DFT results

We ran PBEsol on Pt$_2$CuAl (#65) and found that its bulk modulus is 219 GPa. We ran r2SCAN on In$_6$AlP$_6$Sb (#160) and found that its bulk modulus is 65 GPa. We ran MACE-MPA-0 (machine-learned potential) on HfCr$_5$Ga$_2$ (#115) and found that its bulk modulus is 159 GPa. When Na$_2$Mg$_2$Si$_2$O$_7$ (#162) is calculated with MACE-MPA-0 (machine-learned potential), the bulk modulus is 113 GPa.